Simulation summary

DFT-r2SCAN gives an In atom (bonded to 5 O; 3.29 Å from the defect) at an O vacancy holding two H (charge 0; as two H on metals; the missing O was bonded to 1 In, 1 Ga and 1 Zn; nearest metals Zn at 2.6 Å, In at 2.6 Å, Ga at 2.7 Å, Zn at 2.9 Å and Zn at 3.2 Å) in a-InGaZnO4 at a low density of 5.53 g/cm³ (remark: such values missed their lab check, which had only other elements; a learned potential made the glass) a QCC C_Q for In-115 of 252 MHz and a quadrupolar asymmetry parameter ηQ of 0.58.